Computed values

PrNaSe2 (#166) was studied in r2SCAN+rVV10, where its ΔEf equals -1.95 eV atom⁻¹.
A random alloy of LaTi0.25Cr0.75O3 (Pnma) was studied in r2SCAN+U, where its site-averaged size of the atomic-sphere spin moment on chromium equals 2.36 μB and its site-averaged size of the atomic-sphere spin moment on titanium equals 0.62 μB.
Within r2SCAN+rVV10, a (100)-oriented CuRb2Br2Cl2 surface (#64) (top layer Br, then Rb) is found to have a calculated surface gap of 0.75 eV.
Within r2SCAN, a dilute As solute in CoNi3Si4 (P21/m) (remark: it replaces Si) is found to have a dissolution enthalpy under solute-saturated conditions of 0.46 eV and a ΔV of 3.5 Å³ per solute atom.
Zirconium at the bismuth position (ZrBi) in BiHSe2O6 (#9) (defect formation energy minimized over growth conditions) was studied in r2SCAN+rVV10 with HSE06 band edges, where its defect formation energy E^f for a mid-gap Fermi level equals 1.42 eV.
a (100)-oriented Rb2Se5 surface (#19) (top layer a half layer of Se, then Rb, from the bulk band edges) was studied in HSE06, where its electron affinity (EA) equals 3.29 eV.
A niobium–nitrogen defect pair (NbW–NS) in tungstenite (tungsten(IV) sulfide) (#194) was studied in r2SCAN, where its transition level ε(0/-) measured from the VBM equals 0.17 eV and its transition level ε(-/2-) measured from the VBM equals 0.61 eV.
Within HSE06, nitrogen at the oxygen position (NO) in MoTeO6 (#148) is found to have a transition level ε(3+/2+) measured from the VBM of 1.94 eV and a transition level ε(3+/2+) measured down from the CBM of 0.94 eV.